crystal, space group, functional, volume [Å³ per atom]
tetragonal Ba2HgMoO6 (barium mercury molybdenum oxide), #87, r2SCANh, 14.8